DFT results

formula & space group & theory & remark & formation energy referenced to the C2/m phases of Ba$_{2}$Ag$_{5}$BiS$_{6}$ and Ba$_{2}$Ag$_{5}$BiSe$_{6}$ [meV atom⁻¹] \\
\hline
Ba$_{2}$Ag$_{5}$BiSe$_{5}$S & Cm, monoclinic & optB86b-vdW & doubtful: it includes the strain energy of another functional's geometry & 3.34 \\